Computed values

When AlSiSe₃ (P-31m) (temperature: 300, grain: 20) is calculated with Boltzmann equation in PET-MAD, on a structure that the potential relaxed and DFT didn't, the relative weight of the Wigner coherence term in κ_lat at 300 K (BTE with an ML interatomic potential) is 4.18 %, the four-phonon scattering fraction for heat-carrying phonons at 300 K (BTE, MLIP) is 3.8 %, the Λ_50 at 300 K (phonon BTE, MLIP) is 57.9 nm, the BTE-calculated a-axis lattice thermal conductivity κ_L at T = 300 K using a machine learning potential (MLP) is 9.71 W/(m·K), the BTE-calculated LTC along the b axis at 300 K using a machine-learning force field (MLFF) is 9.71 W/(m·K) and the c-axis phonon thermal conductivity κ_ph at T = 300 K (Boltzmann transport equation, MLFF) is 1.25 W/(m·K).